Computed values

- Sn substituting for Ga, with H added, near the a-Al2O3/a-InGa3Zn2O8 interface, 0.7 Å into the a-InGa3Zn2O8 from interface 1: HISS (remark: one site in one model; one charge is only metastable; the glass itself may hold the carrier; an unsure charge correction; the same calculation in HSE06 missed its lab check) (+2/+1) charge transition level above the VBM of amorphous InGa3Zn2O8 4.16 eV
- O vacancy decorated with NH near the interface of amorphous HfO2 on amorphous InGa3Zn2O8, 0.7 Å into the a-InGa3Zn2O8 from interface 1: TASK (remark: one site in one model; the passivant doesn't stay bonded at the defect; includes a wider rearrangement of the stack; the same calculation in HSE06 missed its lab check) (+4/0) charge transition level above the VBM of amorphous InGa3Zn2O8 1.32 eV